Within CCSD(T)//ωB97X-D3(BJ), the gas-phase dissociative ionization e⁻ + HfCpBr → HfCp⁺ + Br + 2 e⁻ (remark: not checked against measurements; a ground state's spin is unsure) is found to have an E_th (thermochemical, 0 K) of 10.81 eV.

Within B2GP-PLYP-D3(BJ)//ωB97X-D3(BJ), the gas-phase dissociative ionization e⁻ + C2H5I → CH2ICH2⁺ (rearranged) + H + 2 e⁻ (parent molecule: iodoethane) (remark: this method's mean absolute error is over its lab check's limit) is found to have an E_th (thermochemical, 0 K) of 11.31 eV.